Simulation summary

LAK with a full core hole on r2SCAN geometries gives an O atom (neighbours Ga at 1.82 Å (which has 4 O), Ga at 1.89 Å (3 O), In at 2.06 Å (5 O); 3.01 Å from the defect) at an O vacancy (charge 0; the missing O was bonded to 2 In, 1 Ga and 1 Zn; nearest metals Ga at 1.4 Å, Zn at 1.6 Å, In at 2.5 Å, In at 2.9 Å and Ga at 3.1 Å) in amorphous InGaZnO4 with a low mass density of 5.53 g cm⁻³ (1 eV broadening applied, energy calibrant: measured ZnO peak) (remark: not checked against measurements; a learned potential made the glass) a cross-section at the top of the only O K-edge NEXAFS peak of 1.00 Mb.